With DFT-r2SCAN, we obtain for Ti₆AlBi₂ intermetallic (P-62m) an intraband plasma frequency of 1.24 eV, a Fermi velocity vF (rms) of 2.17 ×10⁵ m/s, a ρλ of 70.7 ×10⁻¹⁶ Ω m², a smallest principal plasma frequency of 0.76 eV, a Drude plasma energy (maximum over directions) of 1.85 eV and a ρλ product along the best axis of 30.0 ×10⁻¹⁶ Ω m².
Calculations on Sc₅Pt₆Al intermetallic (Immm) with DFT-r2SCAN yield an intraband plasma frequency of 5.50 eV, a Fermi velocity vF (rms) of 6.42 ×10⁵ m/s, a ρλ of 11.0 ×10⁻¹⁶ Ω m², a smallest principal plasma frequency of 4.95 eV, a Drude plasma energy (maximum over directions) of 6.43 eV and a ρλ product along the best axis of 8.36 ×10⁻¹⁶ Ω m².
Calculations on PdPt₃In intermetallic (Pnma) with DFT-r2SCAN yield an intraband plasma frequency of 3.25 eV, a Fermi velocity vF (rms) of 2.74 ×10⁵ m/s, a ρλ of 14.4 ×10⁻¹⁶ Ω m², a smallest principal plasma frequency of 2.76 eV, a Drude plasma energy (maximum over directions) of 3.68 eV and a ρλ product along the best axis of 11.7 ×10⁻¹⁶ Ω m².
Calculations on sodium lead iridium oxide (NaPb₂IrO₆) (R3) with DFT-r2SCAN yield an intraband plasma frequency of 1.09 eV, a Fermi velocity vF (rms) of 1.66 ×10⁵ m/s, a ρλ of 80.9 ×10⁻¹⁶ Ω m², a smallest principal plasma frequency of 0.53 eV, a Drude plasma energy (maximum over directions) of 1.28 eV and a ρλ product along the best axis of 58.5 ×10⁻¹⁶ Ω m².
With DFT-r2SCAN, we obtain for titanium tungsten germanide (Ti₂WGe₂) (P4/mbm) an intraband plasma frequency of 2.42 eV, a Fermi velocity vF (rms) of 3.40 ×10⁵ m/s, a ρλ of 30.1 ×10⁻¹⁶ Ω m², a smallest principal plasma frequency of 2.37 eV, a Drude plasma energy (maximum over directions) of 2.45 eV and a ρλ product along the best axis of 29.1 ×10⁻¹⁶ Ω m².
Calculations on AgZn₂ intermetallic (Fd-3m) with DFT-r2SCAN yield an intraband plasma frequency of 6.36 eV, a Fermi velocity vF (rms) of 11.5 ×10⁵ m/s and a ρλ of 14.6 ×10⁻¹⁶ Ω m².
Calculations on Fr₂K(CO₃)₂ (C2/m) with DFT-r2SCAN yield an intraband plasma frequency of 0.34 eV, a Fermi velocity vF (rms) of 0.29 ×10⁵ m/s, a ρλ of 126 ×10⁻¹⁶ Ω m², a smallest principal plasma frequency of 0.26 eV, a Drude plasma energy (maximum over directions) of 0.38 eV and a ρλ product along the best axis of 108 ×10⁻¹⁶ Ω m².
With DFT-r2SCAN, we obtain for ScPdAl₂ intermetallic (Cmcm) an intraband plasma frequency of 3.96 eV, a Fermi velocity vF (rms) of 4.99 ×10⁵ m/s, a ρλ of 16.9 ×10⁻¹⁶ Ω m², a smallest principal plasma frequency of 3.12 eV, a Drude plasma energy (maximum over directions) of 4.63 eV and a ρλ product along the best axis of 12.9 ×10⁻¹⁶ Ω m².
Calculations on TiNi2B4 (Immm) with DFT-r2SCAN yield an intraband plasma frequency of 3.16 eV, a Fermi velocity vF (rms) of 2.86 ×10⁵ m/s, a ρλ of 17.0 ×10⁻¹⁶ Ω m², a smallest principal plasma frequency of 2.68 eV, a Drude plasma energy (maximum over directions) of 3.39 eV and a ρλ product along the best axis of 13.6 ×10⁻¹⁶ Ω m².
With DFT-r2SCAN, we obtain for TiAgAu₂ intermetallic (P4/mmm) an intraband plasma frequency of 5.68 eV, a Fermi velocity vF (rms) of 6.27 ×10⁵ m/s, a ρλ of 10.4 ×10⁻¹⁶ Ω m², a smallest principal plasma frequency of 5.22 eV, a Drude plasma energy (maximum over directions) of 5.90 eV and a ρλ product along the best axis of 9.53 ×10⁻¹⁶ Ω m².
With DFT-r2SCAN, we obtain for palladium aluminum germanide (Pd₄Al₃Ge) (R3) an intraband plasma frequency of 4.55 eV, a Fermi velocity vF (rms) of 7.74 ×10⁵ m/s, a ρλ of 19.1 ×10⁻¹⁶ Ω m², a smallest principal plasma frequency of 4.53 eV, a Drude plasma energy (maximum over directions) of 4.58 eV and a ρλ product along the best axis of 19.0 ×10⁻¹⁶ Ω m².
Calculations on Ba₄CuSb₃O₁₂ (Im-3m) with DFT-r2SCAN yield an intraband plasma frequency of 1.00 eV, a Fermi velocity vF (rms) of 2.03 ×10⁵ m/s, a ρλ of 157 ×10⁻¹⁶ Ω m² and a transport spin polarization Pt of 36 %.
Calculations on Ga2Ti5N3 (R-3m) with DFT-r2SCAN yield an intraband plasma frequency of 2.86 eV, a Fermi velocity vF (rms) of 2.62 ×10⁵ m/s, a ρλ of 17.2 ×10⁻¹⁶ Ω m², a smallest principal plasma frequency of 2.56 eV, a Drude plasma energy (maximum over directions) of 2.99 eV and a ρλ product along the best axis of 15.2 ×10⁻¹⁶ Ω m².
With DFT-r2SCAN, we obtain for TbRhIn intermetallic (P-62m) an intraband plasma frequency of 3.41 eV, a Fermi velocity vF (rms) of 4.02 ×10⁵ m/s, a ρλ of 18.3 ×10⁻¹⁶ Ω m², a smallest principal plasma frequency of 2.90 eV, a Drude plasma energy (maximum over directions) of 4.26 eV and a ρλ product along the best axis of 11.7 ×10⁻¹⁶ Ω m².
Calculations on Hf₄NbGa₃ intermetallic (I4/mcm) with DFT-r2SCAN yield an intraband plasma frequency of 2.54 eV, a Fermi velocity vF (rms) of 2.53 ×10⁵ m/s, a ρλ of 22.1 ×10⁻¹⁶ Ω m², a smallest principal plasma frequency of 2.22 eV, a Drude plasma energy (maximum over directions) of 3.08 eV and a ρλ product along the best axis of 16.8 ×10⁻¹⁶ Ω m².
Calculations on sodium aluminum silicide (NaAlSi) (P4/nmm) with DFT-r2SCAN yield an intraband plasma frequency of 1.62 eV, a Fermi velocity vF (rms) of 3.86 ×10⁵ m/s, a ρλ of 84.9 ×10⁻¹⁶ Ω m², a smallest principal plasma frequency of 0.30 eV, a Drude plasma energy (maximum over directions) of 1.97 eV and a ρλ product along the best axis of 58.3 ×10⁻¹⁶ Ω m².